First-principles data

Within RPBE on rescaled r2SCAN geometries, one F atom captured by the V monovacancy in vanadium carbide [Fm-3m] (remark: not checked against measurements; run without spin, though r2SCAN would give the crystal moments; the lone vacancy reconstructs, with host C displaced off the lattice sites) is found to have a log10 of the vacancies per host atom needed to trap half of the F (100 °C) of -39.5, a log10 of the vacancies per host atom needed to trap half of the F (400 °C) of -21.6 and a log10 of the vacancies per host atom needed to trap half of the F (800 °C) of -13.3.